reaction MoCp(CO)2(NO)* → Mo(CO)2(NO)* + (Cp)* on Mo(110) precovered with 11.4 O per nm², in-plane cell area 1.75 nm²
functional: rev-vdW-DF2
remark: this method missed its lab check on clean surfaces' barriers; the layer rearranges into a higher form than its reference, and a lower one may exist; the layer has a lower arrangement that the search missed
intrinsic activation energy of the surface step, from the adsorbed reactant: 3.38 eV

the reaction Ti(N(CH3)2)2Cl* → Ti(N(CH3)2)Cl* + N(CH3)2* on N/Ti-terminated TiN(100)
functional: r2SCAN+rVV10//rev-vdW-DF2
remark: the same calculation in rev-vdW-DF2 missed its lab check
intrinsic activation energy of the surface step, from the adsorbed reactant: 1.55 eV

O abstraction from adsorbed cyclo[CH(O)CHCHCHCH] by the Pt(111) surface to form Cp(ads) and O(ads)
functional: RPBE//rev-vdW-DF2
intrinsic activation energy of the surface step, from the adsorbed reactant: 1.24 eV

elementary step Al(N(CH₃)₂)Cl* → N(CH₃)₂* + AlCl* over RuAl(110) (Al/Ru-terminated)
functional: rev-vdW-DF2
remark: this method missed its lab check
intrinsic activation energy of the surface step, from the adsorbed reactant: 0.48 eV

dissociation of adsorbed CHC into adsorbed CH and adsorbed carbon on the Mo/Si-terminated tetragonal MoSi₂(110) surface
functional: optB88-vdW//rev-vdW-DF2
remark: the same calculation in rev-vdW-DF2 missed its lab check
intrinsic activation energy of the surface step, from the adsorbed reactant: 1.14 eV

reaction Hf(MeCp)(NH)* → Hf(NH)* + (MeCp)* on Hf/N-terminated HfN(100)
functional: optB88-vdW//rev-vdW-DF2
remark: the same calculation in rev-vdW-DF2 missed its lab check; close to its periodic image, so may depend on the cell's size
intrinsic activation energy of the surface step, from the adsorbed reactant: 1.77 eV

reaction Ru(C2H5)Cp(CO)2* → Ru(CH3CH)Cp(CO)2* + H* on Ru(10-15) precovered with 1.8 (Cp) per nm², in-plane cell area 1.69 nm²
functional: RPBE//rev-vdW-DF2
remark: the barrier may be far too high, as the path may not begin at the reactant's lowest pose
intrinsic activation energy of the surface step, from the adsorbed reactant: 0.39 eV
ETS relative to the gas-phase reactant: -0.15 eV

WBr₅* → WBr₄* + Br* on tetragonal WSi₂(112), Si-terminated, 4.8 CH₃ nm⁻² precoverage, in-plane cell area 1.24 nm²
functional: rev-vdW-DF2
remark: this method missed its lab check on clean surfaces' barriers; the surface itself rearranges; the layer rearranges into a higher form than its reference, and a lower one may exist
intrinsic activation energy of the surface step, from the adsorbed reactant: 0.32 eV
ΔETS relative to the clean surface (gas-phase reference for both): 2.87 eV

the reaction HCOOH* → CHOH* + O* on Ir(111) precovered with 1.9 acac per nm², 1.61 nm² cell, acac: acetylacetonate
functional: optB88-vdW//rev-vdW-DF2
remark: the same calculation in rev-vdW-DF2 missed its lab check on clean surfaces' barriers
intrinsic activation energy of the surface step, from the adsorbed reactant: 0.96 eV
ETS − E(separately adsorbed products): 0.73 eV

reaction Cu(acac)2* → Cu(CH3C(O)CHC(CH2)O)(acac)* + H* on Al-terminated θ-CuAl2(001), acac: acetylacetonate
functional: RPBE//rev-vdW-DF2
remark: the surface itself rearranges; it probably has a faster way to split
intrinsic activation energy of the surface step, from the adsorbed reactant: 0.87 eV

adsorbed Rh(acac)(CO)₂ → adsorbed Rh(CO)₂ + adsorbed acac on Rh(111) pre-covered by CO at 3.8 nm⁻², 1.57 nm² cell, acac: acetylacetonate
functional: optB88-vdW//rev-vdW-DF2
remark: the same calculation in rev-vdW-DF2 missed its lab check on clean surfaces' barriers
intrinsic activation energy of the surface step, from the adsorbed reactant: 1.08 eV
ETS relative to the gas-phase reactant: -2.51 eV
ΔETS relative to the clean surface (gas-phase reference for both): -0.22 eV

the reaction AlH3(N(CH3)3)* → AlH2(N(CH3)3)* + H* on Al/Ni-terminated NiAl(110) precovered with 3.2 PF3 per nm², 0.94 nm² cell
functional: RPBE//rev-vdW-DF2
intrinsic activation energy of the surface step, from the adsorbed reactant: 0.04 eV
ETS relative to the gas-phase reactant: -0.66 eV
ΔETS relative to the clean surface (gas-phase reference for both): 0.29 eV

the reaction SiCl4* → SiCl3* + Cl* on Si-terminated Mo3Si(110) precovered with 4.4 Cl per nm², 1.35 nm² cell
functional: RPBE//rev-vdW-DF2
remark: DFT didn't follow the whole path; the reactant is unbound in this method, so this means little
intrinsic activation energy of the surface step, from the adsorbed reactant: 0.58 eV

hydrogen transfer to the surface (Si₂H₆* → SiH₃SiH₂* + H*) on Si-terminated C54-TiSi₂(111) with an initial F adatom density of 15.4 nm⁻², in-plane cell area 1.36 nm²
functional: optB88-vdW//rev-vdW-DF2
remark: the same calculation in rev-vdW-DF2 missed its lab check on clean surfaces' barriers; the surface itself rearranges; the layer rearranges into a lower form than its reference; it may split as it lands; the layer has a lower arrangement that the search missed; counts from the reactant's rearranged layer; the top may be too high, as its layer is in a higher form than the reactant's; may include a further rebuilding of the surface
intrinsic activation energy of the surface step, from the adsorbed reactant: 1.64 eV

reaction dmap* → CH3N(CH3)CH2C(CH3)O* + H* on Al/Cu-terminated η2-CuAl(001) (axes b < c < a), dmap: 1-dimethylamino-2-propoxide
functional: rev-vdW-DF2
remark: this method missed its lab check
intrinsic activation energy of the surface step, from the adsorbed reactant: 1.62 eV

fragmentation of surface-bound Ni(CO)₄ into Ni(CO)₃ and CO adsorbates on Si-terminated NiSi₂(111) after preadsorption of 15.6 × 10¹⁴ Ni atoms/cm², in-plane cell area 1.15 nm²
functional: rev-vdW-DF2
remark: this method missed its lab check on clean surfaces' barriers; an adsorbed state may be short-lived; it may split as it lands; the saddle is mainly another motion than the bond's breaking
intrinsic activation energy of the surface step, from the adsorbed reactant: 0.10 eV

the reaction Ni(PF3)4* → Ni(PF3)3* + PF3* on Ni/Si-terminated NiSi(111) precovered with 2.6 H per nm², 1.54 nm² cell
functional: RPBE//rev-vdW-DF2
remark: the reactant is unbound in this method, so this means little
intrinsic activation energy of the surface step, from the adsorbed reactant: 1.38 eV

the reaction AlH(CH3)2* → Al(CH3)2* + H* on Al-terminated γ-TiAl(110) precovered with 7.3 Br per nm², 1.37 nm² cell
functional: RPBE//rev-vdW-DF2
remark: the surface itself rearranges; the layer has a lower arrangement that the search missed; the barrier may be too high, as the path starts above the reactants' lowest state; the saddle has no imaginary mode on a rigid slab; may include a further rebuilding of the surface
intrinsic activation energy of the surface step, from the adsorbed reactant: 1.21 eV

the reaction Si2Cl6* → SiCl2SiCl3* + Cl* on Ni-terminated δ-Ni2Si(100) (axes b < a < c) precovered with 3.8 Cl per nm², 1.05 nm² cell
functional: RPBE//rev-vdW-DF2
remark: the layer rearranges into a higher form than its reference, and a lower one may exist; DFT didn't follow the whole path; the reactant is unbound in this method, so this means little
intrinsic activation energy of the surface step, from the adsorbed reactant: 0.89 eV

HfF* scission (→ Hf* + F*) on HfSi(210), Si-terminated, with lattice parameters b < c < a
functional: rev-vdW-DF2
remark: this method missed its lab check
intrinsic activation energy of the surface step, from the adsorbed reactant: 1.52 eV

H atom transfer from adsorbed Ni(C₂H₅)Cl to the Al-terminated Ni₂Al₃(10-11) surface, leaving Ni(C₂H₄)Cl*
functional: r2SCAN+rVV10//rev-vdW-DF2
remark: the same calculation in rev-vdW-DF2 missed its lab check; the barrier may be too low, as DFT didn't follow the whole path
intrinsic activation energy of the surface step, from the adsorbed reactant: 0.27 eV

the reaction Al(CH3O)I2* → Al(CH3O)I* + I* on Al-terminated D023-ZrAl3(110)
functional: RPBE//rev-vdW-DF2
intrinsic activation energy of the surface step, from the adsorbed reactant: 0.04 eV
ETS relative to the gas-phase reactant: -1.90 eV

the reaction SiH2I2* → SiH2I* + I* on Si-terminated TaSi2(10-12) precovered with 6.5 I per nm², 1.53 nm² cell
functional: rev-vdW-DF2
remark: this method missed its lab check on clean surfaces' barriers; the surface itself rearranges; an adsorbed state may be short-lived; it may split as it lands; the barrier may be far too high, as the path may not begin at the reactant's lowest pose; the layer rearranges into a higher form than its reference, and a lower one may exist; the search may have missed a lower arrangement of the layer
intrinsic activation energy of the surface step, from the adsorbed reactant: 2.25 eV

CoH(PF₃)₄* → Co(PF₃)₄* + H* over Si-terminated CoSi₂(111) in the presence of 4.0 CH₃ per nm², in-plane cell area 1.49 nm²
functional: r2SCAN+rVV10//rev-vdW-DF2
remark: the same calculation in rev-vdW-DF2 missed its lab check on clean surfaces' barriers; the saddle has no imaginary mode on a rigid slab
intrinsic activation energy of the surface step, from the adsorbed reactant: 0.51 eV
ETS relative to the gas-phase reactant: 0.07 eV
ΔETS relative to the clean surface (gas-phase reference for both): -0.29 eV